First-principles data

ilmenite-type calcium metastannate, conduction electrons by r2SCAN + spin-orbit coupling => Seebeck coefficient at 300 K (doping 1e+18 per cm³) -373 μV/K, Seebeck coefficient at 300 K (doping 1e+19 per cm³) -186 μV/K, Seebeck coefficient at 300 K (doping 1e+20 per cm³) -55 μV/K